{"formula": "Mo(110) with 10.7 F atoms per nm² coadsorbed with a pre-existing (2×1) half monolayer of O in three-fold hollow sites", "case": "1.12 nm^2 surface supercell", "xc": "rev-vdW-DF2//r2SCAN+rVV10", "remark": "a rebuilt layer, which a real surface needn't reach; r2SCAN+rVV10 missed its lab check on level shifts", "φ [eV]": 6.13, "shift in work function (ΔΦ) caused by the surface modification [eV]": 0.81}
{"formula": "Rh(111) substrate with a pseudomorphic Au coating", "case": "2 monolayers", "xc": "r2SCAN+rVV10", "remark": "the slab's magnetism may be an artefact", "E_vac − EF [eV]": 5.43, "shortest bond from the contact layer to a substrate Rh atom [angstrom]": 2.87, "net Bader charge per atom of the first layer [e]": -0.05, "magnitude of the topmost atomic layer's Hirshfeld magnetic moment per atom (spin only) [μ_B]": 0.00, "d-band center of the top layer relative to the Fermi level [eV]": -3.96}